hexagonal W2N in P63/mmc, no. 194, dilute O dopant on a N site (O_{N})
functional: r2SCAN
solution energy at the solubility limit: 1.57 eV
volume change: 0.3 Å³ per solute atom
maximum binding energy between the solute and a neighbouring vacancy: 0.70 eV